[PBE] Ge5HfN8 in #6: formation energy = -0.27 eV/atom
[PET-OMat-S (machine-learned potential)] Mg-Sc-Ag compound Mg3ScAg4 in #229: formation energy = -0.21 eV/atom
[MACE-MPA-0 (machine-learned potential)] Li-Au-In-Sn compound Li4Au2InSn in #160: formation energy = -0.51 eV/atom
[PBEsol] Sc-Tl-Bi compound Sc2TlBi3 in #187 (remark: doubtful: it includes the strain energy of another functional's geometry): formation energy = -0.28 eV/atom
[PET-OMAD-S (machine-learned potential)] Mg-Ag-In-Sn compound MgAgInSn in #216: formation energy = 0.00 eV/atom
[PBE] tantalum niobium oxide (Ta3NbO10) in #6: formation energy = -2.81 eV/atom
[PBEsol] Li16Ta2N8O in R-3: formation energy = -1.00 eV/atom
[PBEsol] tantalum niobium antimonide (TaNbSb2) in #5: formation energy = -0.05 eV/atom
[revPBE] SbVP2Br2 in #187 (remark: doubtful: it includes the strain energy of another functional's geometry): formation energy = -0.14 eV/atom
[PBEsol] calcium vanadium sulfide (CaVS3) in #99: formation energy = -1.16 eV/atom
[PBE] SnGeIn4Te8, atomically thin sheet: formation energy = -0.23 eV/atom
[r²SCAN] Zr-Nb-Fe compound ZrNbFe2 in #38: formation energy = 0.25 eV/atom